Computed values

gas-phase reaction CuCl(PMe3) → CuCl + PMe3 / a collision-limit estimate on CCSD(T)//PBE0-D3(BJ) (remark: not checked against measurements) / log10 of the upper-bound first-order rate constant (s⁻¹) in the high-pressure limit at 200 °C: -8.1 / log10 of the upper-bound first-order rate constant (s⁻¹) in the high-pressure limit at 300 °C: -3.6 / log10 of the upper-bound first-order rate constant (s⁻¹) in the high-pressure limit at 400 °C: -0.5
the gas-phase dissociative ionization e⁻ + (CF3)2CHOH → CF3CH(O)CF3⁺ (rearranged) + H + 2 e⁻, parent molecule: hexafluoroisopropanol / CCSD(T)//ωB97X-D3(BJ) / 0 K thermochemical threshold energy: 12.84 eV
amorphous SiO2 with 4.1×10¹⁴ OH/cm², inhibitor layer of 1,2-ethanedithiol (bound by ethanedithiol → C2H5S2* + H*, opening a bond of the surface), inhibitor coverage 0.7 nm⁻² (molecules), 1.45 nm² cell / r2SCAN+rVV10 (remark: one patch of a glass that a learned potential made; sensitive to the site; the slab has a lower form; this layer may not form) / mean sulfur-silicon bond length to the surface: 2.11 Å / average Bader charge on each molecule's largest adsorbed fragment: -0.66 e / supercell dipole moment change from the uninhibited surface, positive when the positive end points to the vacuum: 0.09 e Å
Ta in place of one Si atom in the top plane of the Si-terminated CoSi2(111) surface, Ta relaxes off the site / r2SCAN+rVV10 on rescaled rev-vdW-DF2 geometries (remark: the same calculation in rev-vdW-DF2 missed its lab check on pure metals; the thin clean slab is slightly more stable with its upper planes slid) / substitutional formation energy E_form (Ta supplied by solid tantalum, Si removed to solid silicon): 1.00 eV / segregation energy E_seg with respect to the same type of site at a depth of 6.1 Å (negative if this site is favoured): 0.34 eV
vacancy of S beside a vacancy of S in the same plane in free-standing monolayer WSSe (Janus 2H) / rev-vdW-DF2 (remark: not checked against measurements) / pair binding energy (neutral defects, positive means attraction): 0.00 eV
amorphous HfO2 with 6.7 OH per nm², reaction Hf(NEtMe)4 → HfC12H32N4(H)* (in which the surface's O-H bond parts, with what it took from the surface in brackets; Hf(NEtMe)4 = tetrakis(ethylmethylamido)hafnium) at a full inhibitor layer of aniline (bound by aniline + OH* → C6H6N* + H2O; 4.2 per nm²), 1.19 nm² cell / HSE06-D3(BJ)//r2SCAN+rVV10 (remark: not checked against measurements; a product has no bond to the surface, and might desorb; a surface atom is drawn up, over an unknown barrier; one patch of a glass that a learned potential made) / reaction energy before product desorption, relative to the separated reactants: 0.91 eV
amorphous multicomponent oxide with In, Ga and Zn cations in a mole ratio of 1:1:4, Zn atom (bonded to 5 O; to 4 O without the defect; 3.66 Å from the defect) at an O vacancy holding one H (charge -1; as H on metal; the missing O was bonded to 1 Ga and 3 Zn; nearest metals Ga at 1.7 Å, Zn at 2.0 Å, Zn at 2.5 Å, Zn at 2.6 Å and Zn at 3.3 Å) / DFT (r2SCAN) (remark: such values missed their lab check; a learned potential made the glass; it may ionize in a larger cell; metals trap two of the electrons, and in HSE06 such forms are almost never as stable as charge +1; includes a lasting rearrangement of the glass) / electric quadrupole interaction constant C_Q(⁶⁷Zn): 16.1 MHz / EFG asymmetry parameter η: 0.81
gas-phase dissociation GeMeBr3⁺ → GeMeBr2 + Br⁺ / ωB97M-V//ωB97X-D3(BJ) (remark: not checked against measurements) / energy change on dissociation at 0 K: 5.06 eV
amorphous multicomponent oxide with In, Ga and Zn cations in a mole ratio of 1:1:2, O atom (bonded to 1 Ga and 3 Zn; 3.49 Å from the defect) at interstitial H (charge -1; as a hydroxyl; nearest metals Zn at 2.5 Å, In at 2.6 Å, Zn at 2.6 Å, Zn at 2.9 Å and Zn at 3.0 Å) / DFT (r2SCAN) (remark: such values missed their lab check; a learned potential made the glass; it may ionize in a larger cell; metals trap two of the electrons, and in HSE06 such forms are almost never as stable as charge +1; includes a lasting rearrangement of the glass) / C_Q (e²qQ/h) of ¹⁷O: 2.58 MHz / EFG asymmetry parameter η: 0.71
surface step SiF3I(ads) → SiF3(ads) + I(ads) on CsCl-structured RuSi(110) with mixed Ru/Si termination / r2SCAN+rVV10//rev-vdW-DF2 (remark: not checked against measurements) / Δ_rE for separately adsorbed species: -1.54 eV
Si2H6 adsorbed on Ru(0001) precovered with 11.8 Si per nm², 1.02 nm² cell / optB88-vdW//rev-vdW-DF2 (remark: the same calculation in rev-vdW-DF2 missed its lab check on clean surfaces; the layer has a lower arrangement that the search missed) / adsorbate binding energy (negative = attractive): -0.45 eV
the aqueous conversion of [InCl(OH)(H2O)4]⁺ (octahedral, singlet) to [InCl(OH)(H2O)5]⁺ (pentagonal bipyramidal, singlet), balanced by liquid water / LC-ωPBE-D3(BJ)/SMD//B3LYP-D4 with no outer waters (remark: not checked against measurements) / ΔG° at 25 °C: 18.9 kJ/mol